Calculations on the (100) facet of defect chalcopyrite Al2CdSe4 with r2SCAN+rVV10 yield a surface energy γ of 0.68 J/m2. Calculations on La23O48Ru (space group Pm) with r²SCAN yield an atomic volume of 15.5 Å3/atom. With r²SCAN, we obtain for N4Nb2Ti (space group P6_3/mmc) an atomic volume of 10.2 Å3/atom. With r²SCAN, we obtain for Al2Fe5Ga3Ru5Ta5 (space group P4/nmm) (remark: the magnetic order is undecided) a maximum local moment m_max of 2.07 Bohr magnetons, a μ_0M_s of 0.02 T and an unsigned degree of spin polarisation at EF of 9 %. Calculations on GaIn3Se3 (space group Pnnm) with r2SCAN+rVV10 yield a mass per unit volume of 5.81 g/cc, a decomposition energy (negative if stable) of 22 meV/atom and an atomisation energy per atom of 3.26 eV per atom. Calculations on NaCuReCl6 (space group P21) with r2SCAN+rVV10 yield a magnetization M of 0.00 μB per atom. Calculations on BaCuP (space group Pnma) with DD-r2SCANH with spin-orbit coupling yield an Eg^dir − Eg (DD-r2SCANH) of 0.00 eV. With r²SCAN, we obtain for Bi8CoMn16Ni3 (space group P422) a formation enthalpy of -0.08 eV per atom. With G0W0@r2SCAN (with r2SCAN's spin-orbit coupling added), we obtain for Mo3Nb4O14Rb4 (space group P-6) a calculated smallest direct gap from G0W0 with spin-orbit coupling of 2.37 eV and a smallest vertical gap minus band gap by single-shot GW including spin-orbit effects of 0.42 eV. Calculations on Cu2Mo2Ni3O10 (space group R-3m) with r2SCAN+U yield a mass per unit volume of 4.32 g/cc and a decomposition energy (negative if stable) of 71 meV/atom. Calculations on Ir2Os (space group P3_112) with r2SCAN+rVV10 yield a bulk modulus K of 407 GPa. Calculations on Ba4Sb4Si (space group P4_2/nmc) with r²SCAN yield an atomic volume of 39.8 Å3/atom. With r²SCAN, we obtain for CoNi3N (space group Pm-3m) a mass per unit volume of 8.09 g/cc, a decomposition energy (negative if stable) of 98 meV/atom, an atomisation energy per atom of 4.61 eV per atom and an electronic DOS g(EF) of 0.97 per eV per atom. With r²SCAN, we obtain for Hg2SO4 (space group P2/c) a formation enthalpy of -1.05 eV per atom. In the lab, it shows a formation enthalpy of -743.1 kJ/mol, or -1.1 eV/atom (monoclinic, 298 K). Calculations on BeCaCd11O24Zn11 (space group P1) with B3LYP yield a calculated Eg (direct) of 2.16 eV, a mass per unit volume of 5.81 g/cc and a decomposition energy (negative if stable) of 37 meV/atom. With a calculation of effective masses (r2SCAN on HSE06's structure, without spin-orbit coupling), we obtain for InGa3N4 (space group P-43m) a splitting between the top two valence bands at the VBM of 0.00 eV.